| formula | space group | case | method | remark | result |
|---|---|---|---|---|---|
| Ge2Si9C5 | R3m | - | PET-OMAD-S (machine-learned potential) | - | elastic modulus C11 32.49 GPa; elastic modulus C12 168.9 GPa; elastic modulus C13 96.30 GPa; elastic modulus C33 286.8 GPa; elastic modulus C44 46.85 GPa |
| Hg7Cu | I4/mmm | - | PBEsol | doubtful: the cell is unstable against strain in DFT | elastic modulus C11 59.16 GPa; elastic modulus C12 62.85 GPa; elastic modulus C13 48.05 GPa; elastic modulus C33 47.06 GPa; elastic modulus C44 -15.38 GPa |
| PdAuP2 | P-3m1 | at p = 2 GPa | SevenNet-l3i5 (machine-learned potential) | - | elastic modulus C11 188.5 GPa; elastic modulus C12 153.4 GPa; elastic modulus C13 144.7 GPa; elastic modulus C33 239.4 GPa; elastic modulus C44 -36.53 GPa |
| Ag2ZrWO6 | R3 | - | CHGNet 0.3.0+D3(BJ) (machine-learned potential) | - | elastic modulus C11 145.8 GPa; elastic modulus C12 108.9 GPa; elastic modulus C13 53.10 GPa; elastic modulus C33 49.50 GPa; elastic modulus C44 -4.06 GPa |
| B2 RhFe | Pm-3m | on the lattice of RhGa | SevenNet-l3i5 (machine-learned potential) | - | elastic modulus C11 164.4 GPa; elastic modulus C12 176.8 GPa; elastic modulus C44 83.39 GPa |
| Pb2CdSeO6 | Fm-3m | - | vdW-DF-cx | doubtful: the cell is unstable against strain in DFT | elastic modulus C11 213.4 GPa; elastic modulus C12 74.53 GPa; elastic modulus C44 -55.53 GPa |
| Sr2LiPd4Sb3 | P-4m2 | - | PET-OMat-S (machine-learned potential) | - | elastic modulus C11 101.3 GPa; elastic modulus C12 34.43 GPa; elastic modulus C13 63.01 GPa; elastic modulus C33 93.00 GPa; elastic modulus C44 -3.66 GPa |
| Na2TlPS4 | I-42m | - | PBEsol | doubtful: the cell is unstable against strain in DFT | elastic modulus C11 52.10 GPa; elastic modulus C12 19.18 GPa; elastic modulus C13 16.88 GPa; elastic modulus C33 34.14 GPa; elastic modulus C44 4.39 GPa |
| Ba6SnO8 | Fm-3m | - | HSE06 | doubtful: two programs disagree under PBEsol | elastic modulus C11 133.7 GPa |
| Hg5CrNi2O8 | P4/mmm | - | SevenNet-0 (machine-learned potential) | doubtful: the cell is unstable against strain in DFT | elastic modulus C11 215.5 GPa; elastic modulus C12 151.9 GPa; elastic modulus C13 106.6 GPa; elastic modulus C33 97.85 GPa; elastic modulus C44 -12.55 GPa |
| ScAgSe2 | P3m1 | constrained to the ScAgS2 lattice | r2SCAN | - | elastic modulus C11 127.5 GPa; elastic modulus C12 92.58 GPa; elastic modulus C13 102.4 GPa; elastic modulus C33 167.0 GPa; elastic modulus C44 -30.38 GPa |
| NiAuCu3In | P-6m2 | - | PET-OMat-S (machine-learned potential) | - | elastic modulus C11 144.7 GPa; elastic modulus C12 181.0 GPa; elastic modulus C13 60.56 GPa; elastic modulus C33 245.7 GPa; elastic modulus C44 5.68 GPa |
| CuSnF6 | P-31c | - | SevenNet-l3i5 (machine-learned potential) | - | elastic modulus C11 46.78 GPa; elastic modulus C12 17.68 GPa; elastic modulus C13 24.63 GPa; elastic modulus C33 85.89 GPa; elastic modulus C44 -85.27 GPa |
| V2Ni | I4/mmm | - | r2SCAN | doubtful: the cell is unstable against strain in DFT | elastic modulus C11 225.9 GPa; elastic modulus C12 257.7 GPa; elastic modulus C13 158.5 GPa; elastic modulus C33 293.6 GPa; elastic modulus C44 48.00 GPa |
| LaSn | Pm-3m | - | HSEsol+SOC | doubtful: the cell is unstable against strain in DFT | elastic modulus C11 -39.42 GPa; elastic modulus C12 106.7 GPa; elastic modulus C44 -33.91 GPa |
| PtAuPb2 | P-3m1 | - | PET-OMat-S (machine-learned potential) | - | elastic modulus C11 67.63 GPa; elastic modulus C12 63.88 GPa; elastic modulus C13 58.17 GPa; elastic modulus C33 111.8 GPa; elastic modulus C44 17.07 GPa |
| Co6NiSn2Si2 | P3m1 | - | SevenNet-l3i5 (machine-learned potential) | - | elastic modulus C11 214.1 GPa; elastic modulus C12 202.6 GPa; elastic modulus C13 125.9 GPa; elastic modulus C33 259.5 GPa; elastic modulus C44 33.18 GPa |
| Ag2Se | Pn-3m | - | PBEsol | - | elastic modulus C11 44.43 GPa; elastic modulus C12 44.56 GPa; elastic modulus C44 -1.77 GPa |
| GdOH | R-3m | constrained to the AcOH lattice | r2SCAN | - | elastic modulus C11 55.61 GPa; elastic modulus C12 0.09 GPa; elastic modulus C13 -16.92 GPa; elastic modulus C33 -65.11 GPa; elastic modulus C44 30.85 GPa; largest single-site spin moment (m_max) 6.760 μ_B |
| CoCu4In3 | P3m1 | - | MACE-MPA-0 (machine-learned potential) | - | elastic modulus C11 71.00 GPa; elastic modulus C12 68.70 GPa; elastic modulus C13 71.74 GPa; elastic modulus C33 105.8 GPa; elastic modulus C44 -38.92 GPa |
| Ga2Sb4N3P3 | P3m1 | - | PET-MAD-S 1.6 (machine-learned potential) | doubtful: the cell is unstable against strain in DFT | elastic modulus C11 104.8 GPa; elastic modulus C12 52.58 GPa; elastic modulus C13 21.34 GPa; elastic modulus C33 36.63 GPa; elastic modulus C44 -0.50 GPa |
| TaCoNiPt | F-43m | - | HSE12s | doubtful: the cell is unstable against strain in DFT | elastic modulus C11 61.70 GPa; elastic modulus C12 231.8 GPa; elastic modulus C44 127.2 GPa |
| PbCdTe2 | P3m1 | - | PBEsol | - | elastic modulus C11 40.46 GPa; elastic modulus C12 22.30 GPa; elastic modulus C13 22.39 GPa; elastic modulus C33 47.92 GPa; elastic modulus C44 -17.69 GPa |
| TiVSi | P4/nmm | - | r2SCAN | doubtful: the cell is unstable against strain in DFT | elastic modulus C11 191.3 GPa; elastic modulus C12 205.4 GPa; elastic modulus C13 88.73 GPa; elastic modulus C33 370.9 GPa; elastic modulus C44 103.7 GPa |